First-principles data

With r2SCAN, we obtain for Br4MnTl in R-3, No. 148 a largest local moment of 3.80 Bohr magnetons, a saturation magnetic polarisation J_s of 0.24 T and a lowest energy among non-FM spin configurations, referenced to FM of 15 meV per magnetic atom. With r2SCAN, we obtain for BeCaGe in P4/nmm, No. 129 a volume per atom of 18.6 Å³/atom. Calculations on Mo3S3Tl in P63/m, No. 176 with HSE06 yield a magnetic moment per atom of 0.00 μB per atom. With r2SCAN+D4, we obtain for Cl2H3N in R3m, No. 160 a density of 1.99 g cm⁻³ and an E_hull (compound itself excluded from the hull) of 160 meV atom⁻¹. With r2SCAN+rVV10, we obtain for CoCsI4Na in P21, No. 4 a largest local moment of 2.44 Bohr magnetons, a saturation magnetic polarisation J_s of 0.00 T and a lowest energy among non-FM spin configurations, referenced to FM of -4 meV per magnetic atom. Calculations on elpasolite Cs2F6KTb with PBE (remark: 4f levels left out) yield a calculated minimum direct band gap of 6.42 eV. With r2SCAN, we obtain for Ge2Li2Pd in I41/amd, No. 141 a formation energy from the elements of -0.43 eV/atom. Calculations on CoFeO3 in R3c with PBE yield a largest local moment of 3.26 Bohr magnetons, a saturation magnetic polarisation J_s of 0.00 T and a lowest energy among non-FM spin configurations, referenced to FM of -346 meV per magnetic atom.